First-principles data

When CsCd2BO3BrCl (space group R3) is calculated with Hartree-Fock, the elastic stiffness coefficient c$_{33}$ is 27.70 GPa, the elastic stiffness coefficient c$_{44}$ is 4.86 GPa, the Poisson's ratio from the Hill-averaged bulk and shear moduli is 0.334, the speed of sound (longitudinal, polycrystalline) is 3.448 km/s, the v$_{t}$ (polycrystal) is 1.722 km/s and the θ$_{D}$ from elastic constants is 185.2 K.

When GeNb$_{2}$GaSb$_{2}$ (space group P$\bar{4}$m2) is calculated with HSE06, the elastic stiffness coefficient c$_{33}$ is 289.2 GPa, the elastic stiffness coefficient c$_{44}$ is 109.4 GPa, the Poisson's ratio from the Hill-averaged bulk and shear moduli is 0.202, the speed of sound (longitudinal, polycrystalline) is 5.738 km/s, the v$_{t}$ (polycrystal) is 3.505 km/s and the θ$_{D}$ from elastic constants is 433.0 K.